{"compound": "TiRh3/Si(100) interface", "method": "r2SCAN", "specific interface energy γi [J/m^2]": -0.89}
{"compound": "TiOs/β-Ga2O3(010) interface", "method": "r2SCAN", "specific interface energy γi [J/m^2]": -0.98}
{"compound": "TiRe on β-Ga2O3(-201)", "method": "r2SCAN", "specific interface energy γi [J/m^2]": -0.43}
{"compound": "YIn on Si(111)", "method": "r2SCAN", "specific interface energy γi [J/m^2]": 0.31}
{"compound": "Nb/AlGaN2(000-1) interface", "method": "r2SCAN", "specific interface energy γi [J/m^2]": -0.53}
{"compound": "Nb3In on diamond(111)", "method": "r2SCAN", "specific interface energy γi [J/m^2]": 3.32}
{"compound": "Ti3Pd5/F-terminated diamond(110) interface", "method": "r2SCAN", "specific interface energy γi [J/m^2]": -3.16}
{"compound": "LaZn4/GaSb(100) interface", "method": "r2SCAN", "specific interface energy γi [J/m^2]": -0.90}
{"compound": "ScNi2Ga/AlSb(110) interface", "method": "r2SCAN", "specific interface energy γi [J/m^2]": 0.02}
{"compound": "NbGe2 on AlSb(001)", "method": "r2SCAN", "specific interface energy γi [J/m^2]": 1.29}
{"compound": "LaZn4 on GaN(0001)", "method": "r2SCAN", "specific interface energy γi [J/m^2]": 1.17}
{"compound": "TiSi2 on AlSb(110)", "method": "r2SCAN", "specific interface energy γi [J/m^2]": 1.43}
{"compound": "NiSb/diamond(110) interface", "method": "r2SCAN", "specific interface energy γi [J/m^2]": 4.31}
{"compound": "TaNi2/InP(100) interface", "method": "r2SCAN", "specific interface energy γi [J/m^2]": 0.46}
{"compound": "VSb2/ZnO(0001) interface", "method": "r2SCAN", "specific interface energy γi [J/m^2]": 0.33}
{"compound": "WIr3/Si(111) interface", "method": "r2SCAN", "specific interface energy γi [J/m^2]": -0.09}
{"compound": "Pt3In/In2AsP(001) interface", "method": "r2SCAN", "specific interface energy γi [J/m^2]": 0.14}
{"compound": "LaIr5/AlGaN2(0001) interface", "method": "r2SCAN", "specific interface energy γi [J/m^2]": 0.15}
{"compound": "YIn/ZnO(10-10) interface", "method": "r2SCAN", "specific interface energy γi [J/m^2]": -2.49}
{"compound": "Pd2Ge/InAs(100) interface", "method": "r2SCAN", "specific interface energy γi [J/m^2]": 0.75}
{"compound": "VGe2/BP(001) interface", "method": "r2SCAN", "specific interface energy γi [J/m^2]": 1.56}
{"compound": "VCoSi/AlGaAs2(001) interface", "method": "r2SCAN", "specific interface energy γi [J/m^2]": 1.99}
{"compound": "Hf3Rh5 on β-Ga2O3(100)", "method": "r2SCAN", "specific interface energy γi [J/m^2]": -1.51}
{"compound": "Gd3Si5/Si(111) interface, with interfacial Sb", "method": "r2SCAN", "specific interface energy γi [J/m^2]": 0.44}